Simulation summary

r2SCAN+rVV10 run on SrZrTe2 [P63/mmc] finished: ΔEf = -1.32 eV per atom
r2SCANh run on Lu3Ga2Al3O12 [Ia-3d, #230] finished: theoretical band gap = 6.14 eV
rev-vdW-DF2 run on Ba4O3 [R-3m, #166] finished: mean atomic volume = 25.7 Å³/atom
r2SCAN+rVV10 run on PbLa2S4 [I-42d, #122] finished: bulk modulus B = 73 GPa